DFT results

Within rev-vdW-DF2//r²SCAN+rVV10, the reaction Zn* + TiCl4(g) → [1 Ti in Zn's place, with 2 Cl adsorbed]* + ZnCl2(g) at a top Zn atom (originally bonded to 3 O) on unmodified (10-10) surface of B4-type (wurtzite) ZnO (in-plane supercell area: 1.34 nm2) (remark: not checked against measurements) is found to have a ΔE_rxn of the conversion of -2.44 eV.
The reaction Al* + NbCl5(g) → [1 Nb in Al's place, with 2 Cl adsorbed]* + AlCl3(g) at a top Al atom (originally bonded to 3 O) on bare α-Al2O3(0001) (1.37 nm² cell) was studied in HSE06-D3(BJ)//r²SCAN+rVV10 (remark: not checked against measurements), where its ΔE_rxn of the conversion equals -2.34 eV.
The reaction Ni* + Al(CH3)3(g) → [1 Al in Ni's place, with 1 CH3 adsorbed]* + Ni(CH3)2(g) at a top Ni atom (originally bonded to 5 O) on adsorbate-free NiO(100) (in-plane supercell area: 1.38 nm2) was studied in rev-vdW-DF2//r²SCAN+rVV10 (remark: not checked against measurements; another spin state is close in energy), where its ΔE_rxn of the conversion equals -1.26 eV.
The reaction Hf* + 2 BBr3(g) → [2 B in Hf's place, with 2 Br adsorbed]* + HfBr4(g) at a top Hf atom (originally bonded to 6 O) on bare monoclinic HfO2(-111) (1.31 nm² cell) was studied in RPBE//r²SCAN+rVV10 (remark: not checked against measurements), where its ΔE_rxn of the conversion equals -3.78 eV.
Within ωB97M-V//r²SCAN+rVV10, the reaction Ti* + 2 AlCl3(g) → [2 Al in Ti's place, with 2 Cl adsorbed]* + TiCl4(g) at a top Ti atom (originally bonded to 5 O) on bare rutile TiO2(110) (1.15 nm² cell) (remark: not checked against measurements; sensitive to the slab's thickness; the new atom lies far from the old one's site) is found to have a ΔE_rxn of the conversion of -3.28 eV.
Within ωB97M-V//r²SCAN+rVV10, the reaction Zr* + TiF4(g) → [1 Ti in Zr's place]* + ZrF4(g) at a top Zr atom (originally bonded to 6 O) on bare monoclinic ZrO2(-111) (1.33 nm² cell) (remark: not checked against measurements) is found to have a ΔE_rxn of the conversion of 0.88 eV.
The reaction Sn* + 2 Ga(CH3)3(g) → [2 Ga in Sn's place, with 2 CH3 adsorbed]* + Sn(CH3)4(g) at a top Sn atom (originally bonded to 5 O) on clean SnO2(110) (rutile) (in-plane supercell area: 1.29 nm2) was studied in RPBE//r²SCAN+rVV10 (remark: not checked against measurements; a state may be metastable; sensitive to the slab's thickness), where its ΔE_rxn of the conversion equals -2.47 eV.
The reaction In* + B(CH3)3(g) → [1 B in In's place]* + In(CH3)3(g) at a top In atom (originally bonded to 5 O) on clean (111) surface of bixbyite In2O3 (in-plane supercell area: 1.78 nm2) was studied in HSE06-D3(BJ)//r²SCAN+rVV10 (remark: not checked against measurements), where its ΔE_rxn of the conversion equals 1.74 eV.
The reaction Cu* + TiF4(g) → [1 Ti in Cu's place, with 3 F adsorbed]* + CuF(g) at a top Cu atom (originally bonded to 1 O) on bare Cu2O(111) (1.24 nm² cell) was studied in rev-vdW-DF2//r²SCAN+rVV10 (remark: not checked against measurements; a state may be metastable; its electronic state is in doubt; the new atom lies far from the old one's site), where its ΔE_rxn of the conversion equals 1.76 eV.
Within ωB97M-V//r²SCAN+rVV10, the reaction Cr* + SiCl4(g) → [1 Si in Cr's place, with 1 Cl adsorbed]* + CrCl3(g) at a top Cr atom (originally bonded to 5 O) on adsorbate-free Cr2O3(01-12) (in-plane supercell area: 1.32 nm2) (remark: not checked against measurements) is found to have a ΔE_rxn of the conversion of 0.21 eV.
Within ωB97M-V//r²SCAN+rVV10, the reaction Mg* + NbCl5(g) → [1 Nb in Mg's place, with 3 Cl adsorbed]* + MgCl2(g) at a top Mg atom (originally bonded to 5 O) on adsorbate-free MgO(100) (in-plane supercell area: 1.41 nm2) (remark: not checked against measurements) is found to have a ΔE_rxn of the conversion of -1.81 eV.
Within HSE06-D3(BJ)//r²SCAN+rVV10, the reaction Co* + BCl3(g) → [1 B in Co's place, with 1 Cl adsorbed]* + CoCl2(g) at a top Co atom (originally bonded to 5 O) on adsorbate-free CoO(100) (in-plane supercell area: 1.42 nm2) (remark: not checked against measurements) is found to have a ΔE_rxn of the conversion of -0.55 eV.
Within ωB97M-V//r²SCAN+rVV10, the reaction Ga* + AlCl3(g) → [1 Al in Ga's place]* + GaCl3(g) at a top Ga atom (originally bonded to 3 O) on adsorbate-free β-Ga2O3(010) (in-plane supercell area: 1.37 nm2) (remark: not checked against measurements; the surface is metastable, as it has a lower form) is found to have a ΔE_rxn of the conversion of -1.15 eV.
The reaction Cu* + NbF5(g) → [1 Nb in Cu's place, with 3 F adsorbed]* + CuF2(g) at a top Cu atom (originally bonded to 3 O) on adsorbate-free CuO(111) (in-plane supercell area: 1.39 nm2) was studied in RPBE//r²SCAN+rVV10 (remark: not checked against measurements; its electronic state is in doubt; r2SCAN+rVV10 distorts this crystal's cell), where its ΔE_rxn of the conversion equals 2.22 eV.
The reaction Y* + Al(CH3)3(g) → [1 Al in Y's place]* + Y(CH3)3(g) at a top Y atom (originally bonded to 5 O) on clean (111) surface of bixbyite Y2O3 (in-plane supercell area: 1.94 nm2) was studied in RPBE//r²SCAN+rVV10 (remark: not checked against measurements), where its ΔE_rxn of the conversion equals 3.19 eV.
The reaction Mn* + Zn(CH3)2(g) → [1 Zn in Mn's place]* + Mn(CH3)2(g) at a top Mn atom (originally bonded to 5 O) on adsorbate-free MnO(100) (in-plane supercell area: 1.35 nm2) was studied in HSE06-D3(BJ)//r²SCAN+rVV10 (remark: not checked against measurements), where its ΔE_rxn of the conversion equals 2.18 eV.